Calculated properties

[r2SCAN+rVV10] BaAgTe2 [P4/nmm, #129]: volume = 31 Å³ per atom
[DFT-r2SCAN] HgP2 [P21/c, #14]: volume = 23 Å³ per atom
[DFT-r2SCAN] Sr2MgS3 [P-3m1]: volume = 24 Å³ per atom
[r2SCAN+rVV10] PdZr6Cl15 [Im-3m]: volume = 25 Å³ per atom
[r2SCAN+rVV10] CsGd2CuSeS3 [Cmcm, #63]: volume = 25 Å³ per atom
[r2SCAN+rVV10] Tl2NbI4Br2 [C2/m, #12]: volume = 35 Å³ per atom
[DFT-r2SCAN] SrCa2Sn [Cmcm, #63]: volume = 38 Å³ per atom
[r2SCAN+rVV10] PaSBr3 [C2/m, #12]: volume = 30 Å³ per atom